Compound  System  Theory  Remark  Reactant adsorption energy (negative if bound) [eV]  Reaction energy from separated reactants to separated products [eV]  Energy of the adsorbed products relative to the separated reactants [eV]  Desorption energy E_des of the volatile product [eV]
Ge(111), with one H on each top Ge atom  etch step (*Ge)SiH2Cl + HF(g) → *GeH + SiH2ClF(g) (HF breaking the last Si-Ge back bond), 1.25 nm² cell  r2SCAN+rVV10  not checked against measurements  -0.25  -0.96  -1.16  0.20